Calculated properties

- transition state of the gas-phase reaction Si(CH3)3(N(CH3)2) + Si(OH)(OSiH3)3 → Si(CH3)3(OSi(OSiH3)3) + HN(CH3)2, singlet path; second reactant: a molecular model of a lone silanol; surface modeled: silica: ωB97X-D3(BJ) unsigned imaginary frequency νi 105 cm⁻¹, Hirshfeld fragment charge (first reactant) 0.40 e
- transition state of the gas-phase oxidative addition Ir(acac)(cod) + Si2H6 → Ir(SiH3)2(acac)(cod), singlet path; acac: acetylacetonate, cod: 1,5-cyclooctadiene: ωB97X-D3(BJ) unsigned imaginary frequency νi 137 cm⁻¹, Hirshfeld fragment charge (first reactant) 0.12 e
- abstraction transition state of SiH2Cl2(g) + O(g) → SiHCl2(g) + OH(g), S = 1 pathway: ωB97X-D3(BJ) unsigned imaginary frequency νi 648 cm⁻¹, Hirshfeld fragment charge (first reactant) 0.10 e, net spin population (α − β) on the first reactant moiety 0.38
- the transition state of the gas-phase protolysis Ru(C2H5)Cp(CO)2 + CH3CH(CH3)OH → Ru(CH3CH(CH3)O)Cp(CO)2 + C2H6, singlet path: ωB97X-D3(BJ) unsigned imaginary frequency νi 997 cm⁻¹, d(Ru–H) of the additional bond between the reactants 1.85 angstrom, Mayer bond index of the additional Ru–H bond joining the two reactants 0.17, Hirshfeld fragment charge (first reactant) 0.20 e
- abstraction transition state of RhCl3(g) + H(g) → RhCl2(g) + HCl(g), S = 1/2 pathway: ωB97X-D3(BJ) unsigned imaginary frequency νi 768 cm⁻¹, d(Rh–H) of the additional bond between the reactants 1.59 angstrom, Mayer bond index of the additional Rh–H bond joining the two reactants 0.57, Hirshfeld fragment charge (first reactant) -0.07 e, net spin population (α − β) on the first reactant moiety 1.01
- transition state of the gas-phase reaction Hf(N(CH3)2)3Cp + SiH(NH2)3 → HfH(N(CH3)2)2Cp + Si(NH2)3(N(CH3)2), singlet path, step 2 of 2; second reactant: a molecular model of a hydride on nitride; surface modeled: silicon nitride: ωB97X-D3(BJ) unsigned imaginary frequency νi 66 cm⁻¹, d(Hf–N) of the additional bond between the reactants 2.38 angstrom, Mayer bond index of the additional Hf–N bond joining the two reactants 0.45, d(Hf–Si) of the additional bond between the reactants 2.95 angstrom, Mayer bond index of the additional Hf–Si bond joining the two reactants 0.17, Hirshfeld fragment charge (first reactant) -0.16 e
- activated complex through which TaF5 and SiH2Cl2 exchange ligands in the gas phase to form TaHF4 and SiHCl2F, singlet-state reaction: ωB97X-D3(BJ) unsigned imaginary frequency νi 92 cm⁻¹, d(Ta–Si) of the additional bond between the reactants 3.02 angstrom, Mayer bond index of the additional Ta–Si bond joining the two reactants 0.16, Hirshfeld fragment charge (first reactant) 0.03 e
- activated complex through which HfI4 and Si2H6 exchange ligands in the gas phase to form HfHI3 and SiH3SiH2I, singlet-state reaction: ωB97X-D3(BJ) unsigned imaginary frequency νi 100 cm⁻¹, d(Hf–Si) of the additional bond between the reactants 2.80 angstrom, Mayer bond index of the additional Hf–Si bond joining the two reactants 0.35, d(Hf–H) of the additional bond between the reactants 2.23 angstrom, Mayer bond index of the additional Hf–H bond joining the two reactants 0.20, Hirshfeld fragment charge (first reactant) -0.04 e
- transition state of the gas-phase reaction CoCp(CO) + Si(CH3)(OSiH3)3 → Co(Si(OSiH3)3)(CH3)Cp(CO), singlet path; second reactant: a molecular model of a methyl; surface modeled: a low-k organosilicate: ωB97X-D3(BJ) (remark: another of the model's groups binds in the highest saddle, which may lie too low) unsigned imaginary frequency νi 163 cm⁻¹, d(Co–H) of the additional bond between the reactants 1.86 angstrom, Mayer bond index of the additional Co–H bond joining the two reactants 0.15, Hirshfeld fragment charge (first reactant) 0.09 e
- transition state (TS) of Al(CH3)3(g) + cyclo[OSiH2OSiH2](g) → Al(OSiH2OSiH2CH3)(CH3)2(g), singlet path; second reactant: a molecular model of a siloxane ring of two Si; surface modeled: silica: ωB97X-D3(BJ) unsigned imaginary frequency νi 181 cm⁻¹, d(Al–Si) of the additional bond between the reactants 2.83 angstrom, Mayer bond index of the additional Al–Si bond joining the two reactants 0.12, Hirshfeld fragment charge (first reactant) 0.11 e
- activated complex through which RhCl(PF3)2 and SiH2Cl2 exchange ligands in the gas phase to form RhH(PF3)2 and SiHCl3, 2-step reaction in the singlet state, step 1: ωB97X-D3(BJ) unsigned imaginary frequency νi 41 cm⁻¹, d(Rh–Si) of the additional bond between the reactants 2.81 angstrom, Mayer bond index of the additional Rh–Si bond joining the two reactants 0.26, Hirshfeld fragment charge (first reactant) -0.04 e
- transition state for the oxidative addition reaction RhCl(CO) + CH3CH2I → Rh(C2H5)ClI(CO) in the gas phase, singlet-state reaction: ωB97X-D3(BJ) unsigned imaginary frequency νi 307 cm⁻¹, d(Rh–C) of the additional bond between the reactants 2.45 angstrom, Mayer bond index of the additional Rh–C bond joining the two reactants 0.16, d(Rh–H) of the additional bond between the reactants 1.96 angstrom, Mayer bond index of the additional Rh–H bond joining the two reactants 0.14, Hirshfeld fragment charge (first reactant) -0.20 e
- transition state of the gas-phase protolysis Ni(acac)2 + HCl → Ni(acac)Cl + Hacac, triplet path; Hacac: acetylacetone (enol), acac: acetylacetonate: ωB97X-V unsigned imaginary frequency νi 658 cm⁻¹, Hirshfeld fragment charge (first reactant) 0.12 e, net spin population (α − β) on the first reactant moiety 1.96
- the transition state of the gas-phase reaction CH3C(O)OH + Si(OH)3(Si(OH)3) → SiH(OH)3 + Si(OH)3(OC(O)(CH3)), singlet path; second reactant: a molecular model of an oxygen vacancy, which is an Si-Si bond; surface modeled: silica: ωB97X-D3(BJ) unsigned imaginary frequency νi 385 cm⁻¹, d(H–Si) of the additional bond between the reactants 2.35 angstrom, Mayer bond index of the additional H–Si bond joining the two reactants 0.14, Hirshfeld fragment charge (first reactant) 0.22 e
- activated complex through which Hf(CH3O)4 and Si2H6 exchange ligands in the gas phase to form HfH(CH3O)3 and CH3OSiH2SiH3, singlet-state reaction: ωB97X-D3(BJ) unsigned imaginary frequency νi 126 cm⁻¹, d(Hf–Si) of the additional bond between the reactants 3.09 angstrom, Mayer bond index of the additional Hf–Si bond joining the two reactants 0.14, Hirshfeld fragment charge (first reactant) 0.16 e
- transition state for the oxidative addition reaction Pt(CH3)2(CO) + H2 → PtH2(CH3)2(CO) in the gas phase, triplet PES, step 1/2: ωB97X-D3(BJ) unsigned imaginary frequency νi 145 cm⁻¹, Hirshfeld fragment charge (first reactant) -0.04 e, net spin population (α − β) on the first reactant moiety 1.95